DFT results

* amorphous SiO2 with 4.1 OH per nm², methylsilane adsorbed, 1.45 nm² cell: r2SCAN+rVV10 (remark: one patch of a glass that a learned potential made; the slab has a lower form) shortest distance from the molecule's H to the surface's H 2.08 Å, net Bader charge of the adsorbed molecule 0.02 e
* monolayer GeS in the SnS structure, at -1% biaxial strain, uniform polarization reversal at fixed lattice, s is the path length over all atoms: r2SCAN+rVV10 (remark: not checked against measurements) polar displacement of the metals along the armchair axis at s = 0.17 Å 0.59 Å, polar displacement of the metals along the armchair axis at s = 0.4 Å 0.44 Å, polar displacement of the metals along the armchair axis at s = 0.68 Å 0.24 Å, polar displacement of the metals along the armchair axis at s = 1.08 Å 0.02 Å, polar displacement of the metals along the armchair axis at s = 1.43 Å 0.00 Å
* NiSi in Pnma, orthorhombic, P bound to the Ni vacancy, P coordinated by 5 Ni and 3 Si, one Si displaced from its site onto the Ni sublattice, vacancy formation energy included, P referenced to P2 gas and removed Ni to elemental Ni: PBEsol on rescaled r2SCAN geometries (remark: not checked against measurements) solution energy (without zero-point energy) 1.56 eV, solution energy (with zero-point energy from r2SCAN) 1.60 eV
* defect complex of an oxygen vacancy and an added nitrogen atom near the a-HfO2/a-InGaZn4O7 heterointerface, in the amorphous InGaZn4O7, 2.7 Å away from interface 1: TASK (remark: one site in one model; a metastable level in HSE06; the glass itself may hold the carrier; the same calculation in HSE06 missed its lab check) transition level above valence band of amorphous InGaZn4O7 (+1/0) 0.44 eV
* clean (100) face of TiN versus amorphous Si3N4 carrying 4.3 NH2 and 4.3 NH groups per square nanometer, initial uptake of RuO4 after the inhibitor bis(dimethylamino)dimethylsilane (100 Pa; a full layer wherever it stays), under 10 Pa of precursor: transition-state theory on rev-vdW-DF2//r2SCAN+rVV10 (no better than guessing on published processes) (remark: this method missed its lab check on sticking probabilities; first steps on ideal surfaces, not a film's selectivity; one patch of a glass that a learned potential made; the slab has a lower form; this approach missed its lab check on selectivity; uptake on TiN(100) may be too high) log10 of the uptake rate on TiN(100) over that on Si3N4 (150 °C) 9.5, log10 of the uptake rate on TiN(100) over that on Si3N4 (250 °C) 9.0
* bare W(110), Si atom (in Cl2Si; bonded to 2 Cl, and to 4 W of the surface) of reacted Si2Cl6 (split into ClSi (on W), Cl2Si (on W) and 3 × Cl (on W)), coverage 0.88 per nm²: PBEsol ΔSCF on r2SCAN+rVV10 geometries (remark: not checked against measurements; other products may be lower) core-level Si 2p3/2 binding-energy shift (relative to Si bonded to 3 Cl and Si in gaseous Si2Cl6, after adding the adsorbate-free surface's work function) -3.88 eV
* sublimation Al2(NEt2)2(tBu)2Cl2(s) → Al2(NEt2)2(tBu)2Cl2(g), molecular solid, space group P-1, 1 formula unit in the primitive cell, assumed isostructural with the gallium analog: r2SCAN-D4//rev-vdW-DF2 (remark: the same calculation in rev-vdW-DF2 missed its lab check on differences between like compounds) static sublimation energy (no vibrations) 120.5 kJ/mol, sublimation enthalpy at 298 K 117.7 kJ/mol, D4 dispersion part of the static sublimation energy 78.3 kJ/mol
* (113) twin boundary in C54 TiSi2, cell setting with a < b < c: PBEsol + Landauer transport (remark: the same calculation in r2SCAN missed its lab check on pure metals' clean boundaries) specific resistance 1.65 fΩ m², mean electron reflection probability 49.7 %, Landauer conductance per area 0.3013 ×10¹⁵ S/m²
* reactant complex of the gas-phase protolysis Cu(iPr-amd) + HI → CuI + HiPr-amd, singlet; HiPr-amd: N,N'-diisopropylacetamidine, iPr-amd: N,N'-diisopropylacetamidinate: r2SCAN-D4//ωB97X-D3(BJ) (remark: not checked against measurements) enthalpy at 298 K relative to the separated reactants -152.3 kJ/mol
* adsorbate-free Cu (111) facet, intact adsorbed MoCl5, coverage 1.14 × 10¹⁴ cm⁻²: r2SCAN on r2SCAN+rVV10 geometries work function with the adsorbate 5.93 eV
* stack of α-In2Se3-type Ga2Se3 (fourfold side down), α-In2Se3-type Ga2Se3 (fourfold side up) and α-In2Se3-type Ga2Se3 (fourfold side up) (bottom to top) in AbBcA BaCcB CbAaC stacking, site order: bottom to top, uppercase = anion: HSE06-D3(BJ) on r2SCAN+rVV10 geometries (remark: not checked against measurements) electrostatic potential step (vacuum above minus below) 1314.7 mV, out-of-plane 2D polarization (positive upward) 11.641 pC/m
* complexation equilibrium [Ni(H2O)6]²⁺ + C7H3NO4²⁻ ⇌ [Ni(C7H3NO4)(H2O)3] + 3 H2O in water, ligand, in any protonation state: dipicolinate: r2SCAN-D4/SMD//B3LYP-D4 with 12 explicit outer waters (remark: the same calculation in ωB97M-V/SMD missed its lab check; the method's mean absolute error on like measurements is 1.9 log units; a structure keeps a stray imaginary mode) log10 of the binding constant at 25 °C 14.5
* w-Ga0.815Sc0.185N with a 180° domain wall on (10-10), zigzag-type IDB*, one random solid-solution snapshot, N = 216 sites: r2SCAN+rVV10 (remark: not checked against measurements) wall energy 257 mJ/m², mean barrier for the wall to move one step, held flat 434 mJ/m²
* low-density amorphous structure of InGaZnO4 at 5.53 grams per cubic centimetre, In atom (bonded to 5 O; 3.65 Å from the defect) at interstitial H (charge -1; as H on metal; nearest metals Zn at 1.7 Å, Zn at 1.9 Å, Zn at 2.1 Å, Ga at 2.7 Å and Zn at 2.7 Å): r2SCAN (remark: not checked against measurements; a learned potential made the glass; usually not the lowest form at this charge; without the cell's charged background, about 0.2 eV higher per unit of positive charge; with the core hole its sign may differ) initial-state In 1s binding-energy shift (relative to its element's mean in the defect-free film) -0.41 eV, initial-state In 1s binding-energy shift (relative to the same atom without the defect) -0.07 eV
* an isolated pair of neutral He and Sn atoms, lowest electronic state found, relative to the separate atoms: scalar-relativistic Hartree-Fock (remark: not checked against measurements) interaction energy (0.8 Å apart) 57.19 eV, interaction energy (0.9 Å apart) 36.70 eV, interaction energy (1 Å apart) 23.59 eV, interaction energy (1.1 Å apart) 15.27 eV, interaction energy (1.2 Å apart) 9.989 eV, interaction energy (1.3 Å apart) 6.630 eV
* amorphous multicomponent oxide with In, Ga and Zn cations in a mole ratio of 5:1:3, O atom (bonded to 1 Ga and 2 Zn at 1.83 to 1.93 Å), no defects, quench #3: r2SCAN (remark: such values missed their lab check; a learned potential made the glass) quadrupole coupling C_Q of ¹⁷O 4.35 MHz, field-gradient asymmetry η 0.58
* single Ir adatom on Ir(111) with 25% of the surface-layer atoms replaced by Zn: transition-state theory on RPBE with r2SCAN+rVV10's prefactor (remark: not checked against measurements; the added element's arrangement is assumed) rate per path of hopping in the easiest direction (25 °C) 0.22 s⁻¹, rate per path of hopping in the easiest direction (100 °C) 90 s⁻¹, rate per path of hopping in the easiest direction (250 °C) 86000 s⁻¹, rate per path of hopping in the easiest direction (400 °C) 3.9e+06 s⁻¹
* the reaction Al(CH3CH(CH3)O)I2* → Al(CH3CH(CH3)O)I* + I* on Al-terminated Al3Ti(110): rev-vdW-DF2 Al-I distance in the transition state (breaking bond) 3.27 Å, magnitude of the transition state's imaginary frequency (rigid slab) 24 cm-1, net Bader charge on the adsorbate in the transition state -1.27 e, zero-point correction to the forward barrier -0.01 eV
* Cr single atom on defective free-standing graphene with one C vacancy: rev-vdW-DF2 on r2SCAN+rVV10 geometries (remark: not checked against measurements; leaving the opening costs more) barrier to pass through the sheet from where it lands 3.21 eV
* freestanding (101)-oriented ZrO2 thin film 8 cation layers thick, cut from the ferroelectric orthorhombic Pca2_1 phase, top and bottom surfaces each losing 3 O per 37 Å² cell and gaining 2 F per O lost, polar direction c: r2SCAN on r2SCAN+rVV10 geometries (remark: not checked against measurements; it may have no barrier to the lower form; only metastable) vacuum level at the polarization's positive face minus that at its negative face -1.05 eV
* the gas-phase dissociation Ru(C4H6)(CO)⁺ → Ru(CO)⁺ + 1,3-C4H6, ligand: butadiene: ωB97M-V//ωB97X-D3(BJ) (remark: not checked against measurements; unsure, as CCSD(T) disagrees) dissociation energy at 0 K 2.96 eV
* amorphous multicomponent oxide with In, Ga and Zn cations in a mole ratio of 2:1:1, Zn atom (bonded to 5 O; to 4 O without the defect; 2.67 Å from the defect) at interstitial H (charge -1; as H on metal; nearest metals Zn at 1.7 Å, In at 1.9 Å, In at 2.6 Å, Zn at 2.7 Å and In at 3.0 Å): r2SCAN (remark: such values missed their lab check; a learned potential made the glass; usually not the lowest form at this charge) quadrupole coupling C_Q of ⁶⁷Zn -22.7 MHz, field-gradient asymmetry η 0.25
* substitutional fluorine impurity (F_O) in an amorphous oxide of Ga and Zn in the atomic ratio 1:5, O site originally coordinated by Ga (1.82 Å) and three Zn (1.94, 2.07, 2.11 Å), EF at the CBM, referenced to ½F2 and ½O2: HSE06 (remark: a learned potential made the glass; not checked against measurements; one site in one model) formation energy (charge +1) -0.56 eV
* bimolecular gas-phase exchange SiF4 + AlH(CH3)2 → SiHF3 + Al(CH3)2F: transition-state theory with Eckart tunneling on PW6B95-D3(BJ)//ωB97X-D3(BJ) (remark: not checked against measurements; overstated, as the saddle lies below the reactants) log10 of the rate constant in cm³ molecule⁻¹ s⁻¹ (100 °C, high-pressure limit) -12.0, log10 of the rate constant in cm³ molecule⁻¹ s⁻¹ (200 °C, high-pressure limit) -12.5, log10 of the rate constant in cm³ molecule⁻¹ s⁻¹ (300 °C, high-pressure limit) -12.8, log10 of the rate constant in cm³ molecule⁻¹ s⁻¹ (400 °C, high-pressure limit) -13.0